Calculated properties

Task: estimate the rev-vdW-DF2 result for SiCl adsorbed on Si-terminated NbSi2(10-12) precovered with 3.9 N per nm² (1.53 nm² cell) (remark: the surface itself rearranges; the layer has a lower arrangement that the search missed; the search may have missed a lower arrangement of the layer).
Answer: Bader net charge Q_ads -0.24 e, change in surface work function after adsorption 0.13 eV and wavenumber of the stiffest harmonic adsorbate mode 538 cm-1

Q: What does r2SCAN+rVV10 give for acetylacetone (enol) adsorbed on Si(111), with one F on each top Si atom (molecular adsorption, coverage 0.87 nm⁻²) (remark: an idealized termination)?
A: The sum of the net atomic Bader charges over the adsorbate is 0.03 e and the ΔE_vac on adsorption is -0.82 eV.

Task: estimate the rev-vdW-DF2 result for CO adsorbed on Si-terminated Mo3Si(110) precovered with 3.0 CO per nm² (supercell area of 1.35 nm²).
Answer: Bader net charge Q_ads -0.31 e, change in surface work function after adsorption 0.10 eV and wavenumber of the stiffest harmonic adsorbate mode 1957 cm-1

Q: What does rev-vdW-DF2 give for CHNC(CH3)NC adsorbed on Al/Ru-terminated RuAl(110)?
A: The Bader net charge Q_ads is -1.36 e, the work function change upon adsorption at one adsorbate per 1.01 nm² is -0.52 eV and the wavenumber of the stiffest harmonic adsorbate mode is 3062 cm-1.

Task: estimate the rev-vdW-DF2 result for atomic H adsorbed on Si-terminated NiSi2(111) precovered with 3.5 CH3 per nm² (1.15 nm² cell).
Answer: Bader net charge Q_ads -0.62 e, change in surface work function after adsorption 0.05 eV and wavenumber of the stiffest harmonic adsorbate mode 1989 cm-1

Q: What does rev-vdW-DF2 give for TiI₄/Al₃Ti(110) (Al-terminated, Al precoverage 17.1 nm⁻²) (supercell area of 1.4 nm²) (remark: an adsorbed state may be short-lived; it may split as it lands)?
A: The Bader net charge Q_ads is -1.45 e, the change in surface work function after adsorption is 0.25 eV and the wavenumber of the stiffest harmonic adsorbate mode is 190 cm-1.

Task: estimate the rev-vdW-DF2 result for the Al(CH₃)₂Cl adsorbate on the Al termination of θ-CuAl₂(001) with an existing iodine adlayer of 6.8 atoms nm⁻² (supercell area of 1.46 nm²).
Answer: Bader net charge Q_ads -0.04 e, change in surface work function after adsorption 0.31 eV and wavenumber of the stiffest harmonic adsorbate mode 3014 cm-1

Task: estimate the rev-vdW-DF2 result for SiH₂CH₃(ads) on TiSi₂(111) (C54 phase, Si-terminated, precovered with C₆H₆ at 1.7 × 10¹⁴ cm⁻²) (supercell area of 1.82 nm²).
Answer: Bader net charge Q_ads -0.08 e, change in surface work function after adsorption -0.08 eV and wavenumber of the stiffest harmonic adsorbate mode 3023 cm-1

Q: What does r2SCAN+rVV10 give for CH₄ on the Co(0001) surface covered by one monolayer of H occupying fcc threefold hollows (molecular adsorption, coverage 1.19 nm⁻²)?
A: The sum of the net atomic Bader charges over the adsorbate is -0.01 e, the Φ(with adsorbate) − Φ(without adsorbate) is -0.04 eV and the size of the Hirshfeld-partitioned spin moment on the adsorbed species is 0.00 Bohr magnetons.

Q: What does rev-vdW-DF2 give for MoF6 adsorbed on Mo(110) precovered with 10.7 CO per nm² (1.12 nm² cell)?
A: The Bader net charge Q_ads is -0.93 e, the change in surface work function after adsorption is 0.09 eV and the wavenumber of the stiffest harmonic adsorbate mode is 700 cm-1.

Q: What does rev-vdW-DF2 give for NH₂ on Al/Co-terminated CoAl(110) in the presence of preadsorbed AlCl (6.6 × 10¹⁴ cm⁻²) (supercell area of 0.91 nm²)?
A: The Bader net charge Q_ads is -0.65 e, the change in surface work function after adsorption is -0.11 eV and the wavenumber of the stiffest harmonic adsorbate mode is 3426 cm-1.

Q: What does r2SCAN+rVV10 give for SiMe4 adsorbed on chlorinated rutile TiO2(110), with 2.6 terminal Cl and 2.6 bridging Cl per nm² (molecular adsorption, coverage 0.87 nm⁻²) (remark: at best metastable, as a reacted form is lower in r2SCAN+rVV10)?
A: The sum of the net atomic Bader charges over the adsorbate is 0.06 e and the ΔE_vac on adsorption is -0.35 eV.

Q: What does rev-vdW-DF2 give for Ir(CH2CH)(C2H4)(acac) adsorbed on Ir(100) (acac: acetylacetonate)?
A: The Bader net charge Q_ads is -0.64 e, the work function change upon adsorption at one adsorbate per 1.86 nm² is -0.96 eV and the wavenumber of the stiffest harmonic adsorbate mode is 3115 cm-1.

Task: estimate the r2SCAN+rVV10 result for ZnEt2 adsorbed on amorphous Ta2O5 with 4.7 OH per nm² (molecular adsorption, coverage 0.79 nm⁻²) (remark: one small patch, and a learned potential made the glass; the surface is metastable, as it has a lower form).
Answer: sum of the net atomic Bader charges over the adsorbate 0.01 e and ΔE_vac on adsorption 0.47 eV

Task: estimate the rev-vdW-DF2 result for H/RhAl(110) (Al/Rh termination, O precoverage 8.9 nm⁻²) (supercell area of 1.01 nm²) (remark: the surface itself rearranges; may include a further rebuilding of the surface).
Answer: Bader net charge Q_ads -0.38 e, change in surface work function after adsorption -0.06 eV and wavenumber of the stiffest harmonic adsorbate mode 1202 cm-1

Q: What does r2SCAN+rVV10 give for ZrCp(NMe2)3 adsorbed on Ge(100)-(2×1), with one OH and one H on each dimer, and every OH on the same side of the row (molecular adsorption, coverage 0.78 nm⁻²) (remark: at best metastable, as a reacted form is lower in r2SCAN+rVV10)?
A: The sum of the net atomic Bader charges over the adsorbate is 0.21 e and the ΔE_vac on adsorption is -0.50 eV.

Task: estimate the rev-vdW-DF2 result for SiH3SiHSiH3 adsorbed on Ru/Si-terminated CsCl-type RuSi(110) precovered with 14.4 Si per nm² (0.97 nm² cell) (remark: the surface itself rearranges).
Answer: Bader net charge Q_ads -0.05 e, change in surface work function after adsorption 0.12 eV and wavenumber of the stiffest harmonic adsorbate mode 2146 cm-1

Task: estimate the r2SCAN+rVV10 result for dicobalt hexacarbonyl tert-butylacetylene adsorbed on GaN(0001), with NH2 on three in four of the top Ga atoms and NH3 on the rest (molecular adsorption, coverage 0.95 nm⁻²) (remark: the slab has an unscreened polarization field).
Answer: sum of the net atomic Bader charges over the adsorbate -0.06 e and ΔE_vac on adsorption 0.34 eV

Task: estimate the rev-vdW-DF2 result for SiH3CH3 adsorbed on Si-terminated MnP-type RhSi(011) (axes b < a < c) precovered with 8.8 CH3 per nm² (1.58 nm² cell) (remark: the layer rearranges into a lower form than its reference; the search may have missed a lower arrangement of the layer).
Answer: Bader net charge Q_ads 0.00 e, change in surface work function after adsorption 0.04 eV and wavenumber of the stiffest harmonic adsorbate mode 3028 cm-1

Task: estimate the r2SCAN+rVV10 result for GaEt3 adsorbed on 4H-SiC(0001), with one H on each top Si atom (coverage 1.02 per nm², intact).
Answer: sum of the net atomic Bader charges over the adsorbate -0.03 e and ΔE_vac on adsorption 0.03 eV

Q: What does rev-vdW-DF2 give for CH₃CH₂CHC/Rh(100)?
A: The Bader net charge Q_ads is -0.36 e, the work function change upon adsorption at one adsorbate per 1.16 nm² is -0.47 eV and the wavenumber of the stiffest harmonic adsorbate mode is 3016 cm-1.

Task: estimate the rev-vdW-DF2 result for Ru(CO)₄ adsorbed on Ru(0001) with an O precoverage of 5.9 nm⁻² (supercell area of 1.02 nm²).
Answer: Bader net charge Q_ads -0.30 e, change in surface work function after adsorption 0.04 eV and wavenumber of the stiffest harmonic adsorbate mode 2050 cm-1

Q: What does r2SCAN+rVV10 give for EtSH adsorbed on AlN(10-10), with one F on each top Al and one H on each top N (coverage 1.08 per nm², intact)?
A: The sum of the net atomic Bader charges over the adsorbate is 0.06 e and the ΔE_vac on adsorption is -0.62 eV.

Task: estimate the rev-vdW-DF2 result for atomic P adsorbate/Cu(111) system.
Answer: Bader net charge Q_ads -0.24 e, work function change upon adsorption at one adsorbate per 0.9 nm² 0.18 eV and wavenumber of the stiffest harmonic adsorbate mode 317 cm-1

Q: What does rev-vdW-DF2 give for Ni(tmeda) adsorbed on Al-terminated NiAl(100) (tmeda: tetramethylethylenediamine)?
A: The Bader net charge Q_ads is -1.67 e, the work function change upon adsorption at one adsorbate per 1.0 nm² is -1.59 eV and the wavenumber of the stiffest harmonic adsorbate mode is 3048 cm-1.

Task: estimate the rev-vdW-DF2 result for adsorbed atomic Ta on Si-terminated TaSi₂(101̄2) precovered with 3.9 × 10¹⁴ Cl atoms/cm² (supercell area of 1.53 nm²) (remark: an adsorbed state may be short-lived).
Answer: Bader net charge Q_ads 0.53 e, change in surface work function after adsorption 0.00 eV and wavenumber of the stiffest harmonic adsorbate mode 150 cm-1

Q: What does r2SCAN+rVV10 give for MoCl₅ on the (111) face of fluorinated bixbyite In₂O₃ with 3.4 bridging F/nm² (molecular adsorption, coverage 0.56 nm⁻²) (remark: at best metastable, as a reacted form is lower in r2SCAN+rVV10; a bond of the surface opens)?
A: The sum of the net atomic Bader charges over the adsorbate is -0.27 e, the ΔE_vac on adsorption is 0.45 eV and the size of the Hirshfeld-partitioned spin moment on the adsorbed species is 1.02 Bohr magnetons.

Task: estimate the r2SCAN+rVV10 result for aniline adsorbed on hydroxylated monoclinic ZrO2(-111), with 2.3 terminal OH, 2.3 bridging OH and 2.3 H2O per nm² (coverage 0.75 per nm², intact).
Answer: sum of the net atomic Bader charges over the adsorbate 0.09 e and ΔE_vac on adsorption -0.44 eV

Q: What does r2SCAN+rVV10 give for EtSH adsorbed on Pt(111), with a quarter layer of O in fcc hollows (2×2) (molecular adsorption, coverage 0.94 nm⁻²)?
A: The sum of the net atomic Bader charges over the adsorbate is 0.35 e and the Φ(with adsorbate) − Φ(without adsorbate) is -1.16 eV.

Task: estimate the rev-vdW-DF2 result for Hf(NH₃)I* on Hf/N-terminated HfN(100).
Answer: Bader net charge Q_ads 0.07 e, work function change upon adsorption at one adsorbate per 1.03 nm² -0.47 eV and wavenumber of the stiffest harmonic adsorbate mode 3411 cm-1

Task: estimate the r2SCAN+rVV10 result for RuCp2 adsorbed on GaAs(100)-(2×2), ending in As dimers with one H each (molecular adsorption, coverage 0.78 nm⁻²).
Answer: sum of the net atomic Bader charges over the adsorbate -0.01 e and ΔE_vac on adsorption -0.34 eV

Q: What does rev-vdW-DF2 give for Ni(tmeda)(CH3)Cl adsorbed on Al-terminated Ni2Al3(10-11) (tmeda: tetramethylethylenediamine) (remark: a bond is so stretched that an adsorbate may be little more than its pieces)?
A: The Bader net charge Q_ads is -2.78 e, the work function change upon adsorption at one adsorbate per 1.93 nm² is -0.73 eV and the wavenumber of the stiffest harmonic adsorbate mode is 3055 cm-1.